Computed values

Bi2HfSb in Cmc21 by GGA-PBEsol => density of electronic states g(E) within roughly 0.4 eV on either side of the Fermi level 0.498 states/eV per atom, polycrystalline shear modulus in the Voigt-Reuss-Hill approximation 37.93 GPa, Young's modulus (Voigt–Reuss–Hill average) 97.28 GPa, highest phonon frequency at q = 0 for the cell used in the calculation 150.9 1/cm, ΔH_mix relative to HfBi3 (Cmcm) and HfSb3 (Cmcm) -0.279 meV atom⁻¹, Voigt-Reuss-Hill Poisson ratio ν_VRH 0.282
Pd3Cu3In2 in Pmmm by GAM => density of electronic states g(E) within roughly 0.4 eV on either side of the Fermi level 0.321 states/eV per atom